{"formula": "amorphous phase of InGaZnO4 (3 K/ps quench)", "case": "O atom (bonded to 2 In and 1 Ga; 3.93 Å from the defect) at interstitial H (charge +1; as a hydroxyl; nearest metals Ga at 2.4 Å, In at 2.6 Å, Zn at 2.7 Å, Zn at 2.7 Å and Ga at 2.9 Å)", "xc": "r2SCAN", "remark": "such values missed their lab check; a learned potential made the glass", "NQCC C_Q for ¹⁷O [MHz]": 5.28, "quadrupole asymmetry parameter η": 0.88}
{"formula": "a-InGaZnO (In:Ga:Zn = 1:1:2)", "case": "O atom (bonded to 1 In and 2 Zn at 1.95 to 2.05 Å), defect-free, quenched sample 6", "xc": "r2SCAN", "remark": "such values missed their lab check; a learned potential made the glass", "NQCC C_Q for ¹⁷O [MHz]": 5.53, "quadrupole asymmetry parameter η": 0.48}
{"formula": "amorphous In-Zn oxide (In:Zn = 1:1)", "case": "O atom (bonded to 3 In and 1 Zn; 2.50 Å from the defect) at an O vacancy (charge +2; the missing O was bonded to 3 In; nearest metals In at 1.9 Å, In at 2.1 Å, In at 2.6 Å, Zn at 2.9 Å and Zn at 3.3 Å)", "xc": "r2SCAN", "remark": "such values missed their lab check; a learned potential made the glass; the sign means little, as η is near 1", "NQCC C_Q for ¹⁷O [MHz]": 3.07, "quadrupole asymmetry parameter η": 0.98}
{"formula": "a-InGaZnO (In:Ga:Zn = 2:1:2)", "case": "O atom (bonded to 2 In, 1 Ga and 1 Zn at 1.87 to 2.24 Å), defect-free, quenched sample 4", "xc": "HSE06 on r2SCAN geometries", "remark": "such values missed their lab check; a learned potential made the glass", "NQCC C_Q for ¹⁷O [MHz]": 2.80}
{"formula": "amorphous In-Zn oxide (In:Zn = 1:3)", "case": "O atom (bonded to 2 In and 2 Zn; 3.21 Å from the defect) at an O vacancy holding one H (charge +1; as H on metal; the missing O was bonded to 4 Zn; nearest metals Zn at 1.7 Å, Zn at 2.0 Å, Zn at 2.4 Å, Zn at 2.6 Å and Zn at 3.4 Å)", "xc": "HSE06 on r2SCAN geometries", "remark": "such values missed their lab check; a learned potential made the glass; includes a lasting rearrangement of the glass", "NQCC C_Q for ¹⁷O [MHz]": 2.12}
{"formula": "a-InGaZnO (In:Ga:Zn = 2:1:1)", "case": "O atom (bonded to 3 In at 2.02 to 2.11 Å), defect-free, quenched sample 7", "xc": "HSE06 on r2SCAN geometries", "remark": "such values missed their lab check; a learned potential made the glass", "NQCC C_Q for ¹⁷O [MHz]": 5.26}
{"formula": "a-InGaZnO (In:Ga:Zn = 1:3:6)", "case": "O atom (bonded to 1 Ga and 4 Zn; 3.95 Å from the defect) at an O vacancy holding one H (charge +1; as H on metal; the missing O was bonded to 1 Ga and 3 Zn; nearest metals Zn at 1.8 Å, Zn at 1.9 Å, Zn at 2.3 Å, Ga at 2.8 Å and Zn at 3.3 Å)", "xc": "HSE06 on r2SCAN geometries", "remark": "such values missed their lab check; a learned potential made the glass", "NQCC C_Q for ¹⁷O [MHz]": -2.86}
{"formula": "amorphous In-Ga-Zn oxide (In:Ga:Zn = 4:2:3)", "case": "O atom (bonded to 1 Ga and 2 Zn; 3.10 Å from the defect) at an O vacancy holding one H (charge +1; as H on metal; the missing O was bonded to 2 In and 2 Zn; nearest metals Zn at 1.8 Å, Zn at 1.9 Å, In at 2.0 Å, In at 2.6 Å and In at 3.7 Å)", "xc": "r2SCAN", "remark": "such values missed their lab check; a learned potential made the glass", "NQCC C_Q for ¹⁷O [MHz]": 4.89, "quadrupole asymmetry parameter η": 0.32}
{"formula": "amorphous In-Ga-Zn oxide (In:Ga:Zn = 3:1:2)", "case": "O atom (bonded to 3 Ga; 2.94 Å from the defect) at an O vacancy holding one H (charge +1; as H on metal; the missing O was bonded to 2 In and 1 Ga; nearest metals Ga at 1.8 Å, In at 2.2 Å, In at 2.4 Å, Ga at 3.4 Å and Zn at 3.5 Å)", "xc": "HSE06 on r2SCAN geometries", "remark": "such values missed their lab check; a learned potential made the glass", "NQCC C_Q for ¹⁷O [MHz]": 6.36}
{"formula": "amorphous In-Zn oxide (In:Zn = 1:2)", "case": "O atom (bonded to 3 In and 1 Zn; 3.77 Å from the defect) at an O vacancy holding two H (charge 0; as two H on metals; the missing O was bonded to 4 In; nearest metals In at 2.3 Å, In at 2.6 Å, In at 2.6 Å, In at 2.8 Å and Zn at 3.0 Å)", "xc": "LAK on r2SCAN geometries", "remark": "such values missed their lab check; a learned potential made the glass", "NQCC C_Q for ¹⁷O [MHz]": 2.25}
{"formula": "a-InGaZnO (In:Ga:Zn = 1:3:2)", "case": "O atom (bonded to 2 Ga and 1 Zn; 3.60 Å from the defect) at interstitial H (charge -1; as a hydroxyl; nearest metals Ga at 2.4 Å, Ga at 2.5 Å, Ga at 2.5 Å, Ga at 2.7 Å and In at 3.3 Å)", "xc": "LAK on r2SCAN geometries", "remark": "such values missed their lab check; a learned potential made the glass; it may ionize in a larger cell; metals trap two of the electrons, and in HSE06 such forms are almost never as stable as charge +1", "NQCC C_Q for ¹⁷O [MHz]": 4.54}
{"formula": "a-InGaZnO (In:Ga:Zn = 1:1:4)", "case": "O atom (bonded to 1 In and 2 Ga; 2.89 Å from the defect) at an O vacancy (charge 0; the missing O was bonded to 1 In, 1 Ga and 1 Zn; nearest metals Ga at 1.4 Å, In at 1.8 Å, Zn at 2.5 Å, In at 3.5 Å and In at 3.5 Å)", "xc": "LAK on r2SCAN geometries", "remark": "such values missed their lab check; a learned potential made the glass", "NQCC C_Q for ¹⁷O [MHz]": 3.76}
{"formula": "amorphous In-Ga-Zn oxide (In:Ga:Zn = 1:2:1)", "case": "O atom (bonded to 1 In, 1 Ga and 1 Zn; 3.54 Å from the defect) at an O vacancy holding one H (charge -1; as H on metal; the missing O was bonded to 2 In and 1 Ga; nearest metals Ga at 1.6 Å, In at 1.9 Å, In at 2.3 Å, In at 3.2 Å and Zn at 3.3 Å)", "xc": "LAK on r2SCAN geometries", "remark": "such values missed their lab check; a learned potential made the glass; metals trap two of the electrons, and in HSE06 such forms are almost never as stable as charge +1", "NQCC C_Q for ¹⁷O [MHz]": 4.58}
{"formula": "amorphous In-Ga mixed oxide with a molar In-to-Ga ratio of 1:5", "case": "O atom (bonded to 3 Ga at 1.85 to 1.89 Å), defect-free, quenched sample 2", "xc": "r2SCAN with semicore states", "remark": "such values missed their lab check; a learned potential made the glass", "NQCC C_Q for ¹⁷O [MHz]": 4.54}
{"formula": "a-InGaZnO (In:Ga:Zn = 10:1:1)", "case": "O atom (bonded to 3 In and 1 Ga; 3.81 Å from the defect) at interstitial H (charge -1; as a hydroxyl; nearest metals Ga at 2.4 Å, In at 2.4 Å, Zn at 2.6 Å, In at 2.8 Å and In at 3.1 Å)", "xc": "r2SCAN", "remark": "such values missed their lab check; a learned potential made the glass; metals trap two of the electrons, and in HSE06 such forms are almost never as stable as charge +1; includes a lasting rearrangement of the glass", "NQCC C_Q for ¹⁷O [MHz]": -2.16, "quadrupole asymmetry parameter η": 0.46}
{"formula": "amorphous In-Ga mixed oxide with a molar In-to-Ga ratio of 2:1", "case": "O atom (bonded to 3 In and 1 Ga; 3.88 Å from the defect) at an O vacancy holding two H (charge 0; as two H on metals; the missing O was bonded to 4 In; nearest metals In at 2.1 Å, In at 2.2 Å, In at 2.6 Å, In at 2.6 Å and In at 3.5 Å)", "xc": "HSE06 on r2SCAN geometries", "remark": "such values missed their lab check; a learned potential made the glass", "NQCC C_Q for ¹⁷O [MHz]": -1.74}